Calculated properties

According to DFT-r2SCAN, orthorhombic Zn4O3S in Pmn21, no. 31 has a mass per unit volume of 5.27 g/cc, a formation energy ΔE_cp relative to the most competing phases of 44 meV/atom and an atomization energy per atom of 3.58 eV atom⁻¹.
At the DFT-r2SCAN level, rhombohedral Na2(BH4)Br in R3m, no. 160 shows a mass per unit volume of 2.19 g/cc and an atomization energy per atom of 3.11 eV atom⁻¹.
According to DFT-PBEsol, monoclinic Nb2Cr2C3 in C2/m, no. 12 has a mass per unit volume of 7.21 g/cc and a DOS at E_F of 0.53 per eV per atom.
In the lab, Al2Si2O7 (metakaolinite) shows a density of 2.6 g/cm³ (298 K). At the DFT-r2SCAN level, monoclinic Al2Si2O7 in C2/c, no. 15 shows a mass per unit volume of 3.192 g/cc, a formation energy ΔE_cp relative to the most competing phases of 8 meV/atom and an atomization energy per atom of 6.44 eV atom⁻¹.
At the DFT-r2SCAN level, monoclinic HgMoO4 (mercury(II) molybdate) in C2/c, no. 15 shows a mass per unit volume of 7.24 g/cc, a formation energy ΔE_cp relative to the most competing phases of -63 meV/atom and an atomization energy per atom of 4.49 eV atom⁻¹.
As measured, Tl2O3 (Ia-3) has a density of 10.2 g/cm³ and a cohesive energy of 3.12 eV per atom (heats of formation). At the DFT-r2SCAN level, cubic thallium sesquioxide shows a mass per unit volume of 10.18 g/cc, an atomization energy per atom of 3.32 eV atom⁻¹ and a DOS at E_F of 0.048 per eV per atom.
At the r²SCAN+rVV10 level, trigonal Ge3Te2S in P-3m1, no. 164 shows a mass per unit volume of 5.89 g/cc, a formation energy ΔE_cp relative to the most competing phases of 101 meV/atom and an atomization energy per atom of 3.42 eV atom⁻¹.
At the DFT-r2SCAN level, orthorhombic RuGa2 in Fddd, no. 70 shows a mass per unit volume of 9.50 g/cc, a formation energy ΔE_cp relative to the most competing phases of -64 meV/atom and an atomization energy per atom of 4.42 eV atom⁻¹.
At the DFT-r2SCAN level, cubic Ba2ZnMoO6 in Fm-3m, no. 225 shows a mass per unit volume of 6.62 g/cc, a formation energy ΔE_cp relative to the most competing phases of -7 meV/atom and an atomization energy per atom of 5.40 eV atom⁻¹.
At the DFT-r2SCAN level, tetragonal MnBe3 in P4/mmm, no. 123 shows a mass per unit volume of 3.93 g/cc, a formation energy ΔE_cp relative to the most competing phases of 72 meV/atom, an atomization energy per atom of 3.77 eV atom⁻¹ and a DOS at E_F of 0.32 per eV per atom.
In the lab, Li2NiF4 (inverse spinel, Fd-3m) shows a density of 3.44 g/cm³. According to r²SCAN+U, inverse spinel lithium tetrafluoronickelate(II) in P4122, no. 91 has a mass per unit volume of 3.49 g/cc.
At the r²SCAN+U level, SrMnO3 in Pm-3m shows a mass per unit volume of 5.78 g/cc and a formation energy ΔE_cp relative to the most competing phases of 40 meV/atom.
At the r²SCAN+rVV10 level, tetragonal Ti5Te4 in I4/m, no. 87 shows a mass per unit volume of 6.17 g/cc, a formation energy ΔE_cp relative to the most competing phases of -73 meV/atom, an atomization energy per atom of 4.64 eV atom⁻¹ and a DOS at E_F of 0.49 per eV per atom.
According to r²SCAN+rVV10, triclinic HAsO3 (metaarsenic acid) in P-1, no. 2 has a mass per unit volume of 3.85 g/cc, a formation energy ΔE_cp relative to the most competing phases of 32 meV/atom and an atomization energy per atom of 3.98 eV atom⁻¹.
According to r²SCAN+U, monoclinic ScV3O9 in C2/c, no. 15 has a mass per unit volume of 2.65 g/cc and a formation energy ΔE_cp relative to the most competing phases of -2 meV/atom.
At the r²SCAN+rVV10 level, rhombohedral ordered PbSe0.25S0.75 in R-3m, no. 166 shows a mass per unit volume of 7.73 g/cc, a formation energy ΔE_cp relative to the most competing phases of 4 meV/atom and an atomization energy per atom of 3.69 eV atom⁻¹.